DFT results

Calculations on hexagonal MnNiGe (space group P63/mmc) (+3% uniaxial strain along [1-100]) with PBE yield a mean density of states in a window of roughly ±0.2 eV centred on EF of 0.719 states/eV per atom, a degree of spin polarisation around EF of -21.75 %, a maximum local spin moment of 2.951 μ_B, an E_strain of 5.935 meV atom⁻¹ and a uniaxial stress (+ tensile, − compressive) of 4.989 GPa.
With GFN1-xTB (tight binding), we obtain for ordered Sn₀.₂Si₀.₈C (space group Imm2) ((001)-plane biaxial strain: +0.5%) a theoretical band-gap energy of 1.83 eV.
With PBE, we obtain for Cs₂Se (space group P6₃/mmc) (under an applied pressure of 0.5 GPa) a mean atomic volume of 42.0 A^3/atom.
With MACE-MPA-0 (machine-learned potential), we obtain for TiHfY₂O₇ (space group Cm) a mean atomic volume of 15.9 A^3/atom.
Calculations on NiPtMnFe (space group Pmmm) ((001)-plane biaxial strain: +2%) with MACE-MPA-0 (machine-learned potential) yield an E_strain of 5.430 meV atom⁻¹ and an average in-plane stress (σxx + σyy)/2 (tensile > 0) of 3.293 GPa.
With r2SCAN, we obtain for SnGe5Si2 (space group P3m1) (P3m1 order with 30% unlike pairs) a ΔHf of 0.07 eV atom⁻¹.
Calculations on Ge3SiO8 (space group C2) (-1% biaxial strain in the (001) plane) with r2SCAN yield a hole effective mass (harmonic mean over directions) of 2.628 m0, an E_strain of 0.848 meV atom⁻¹ and an average in-plane stress (σxx + σyy)/2 (tensile > 0) of -0.568 GPa.
Calculations on chalcopyrite SnCdAs₂ with PBEsol (remark: without LO-TO splitting) yield a top zone-centre optical mode of 223 cm^-1.
Calculations on NiVSi (space group F-43m) with PBE yield a ΔHf of -0.33 eV atom⁻¹.
Calculations on BiGaInCl (space group P3m1) with rev-vdW-DF2 yield a mean density of states in a window of roughly ±0.2 eV centred on EF of 0.337 states/eV per atom.
Calculations on Ba2LaCu3O7 (space group Pmmm) (+3% biaxial strain in the (001) plane) with PBEsol (remark: doubtful) yield a mean density of states in a window of roughly ±0.4 eV centred on EF of 0.416 states/eV per atom and an E_strain of 18.27 meV atom⁻¹.
With GW (G₀W₀@PBE), we obtain for macedonite (TiPbO₃) ((001)-plane biaxial strain: +1.5%) a theoretical band-gap energy of 3.15 eV.
With PBEsol, we obtain for HgCaCl₃ (space group R3c) a mean density of states in a window of roughly ±0.2 eV centred on EF of 0.524 states/eV per atom.
With LDA, we obtain for ordered In₀.₅Ga₁.₅O₃ (space group R3) ((0001)-plane biaxial strain: +3%) an electron effective mass m* of 0.19 m0.
With LDA, we obtain for ZnSnN2 (space group R3m) (-1% biaxial strain in the (0001) plane) an E_strain of 3.036 meV atom⁻¹ and an average in-plane stress (σxx + σyy)/2 (tensile > 0) of -3.665 GPa.
With PET-OMAD-S (machine-learned potential), we obtain for Ga2Al4As3Sb3 (space group Cm) a Voigt–Reuss–Hill shear modulus of 31.02 GPa, an isotropic Young's modulus in the Voigt–Reuss–Hill (VRH) scheme of 78.54 GPa, a polycrystalline Poisson's ratio ν (Hill average) of 0.266, an empirically predicted hardness HV of 4.685 GPa, a longitudinal acoustic velocity (polycrystalline average) of 4.646 km/s and an aggregate shear-wave velocity VS of 2.624 km/s.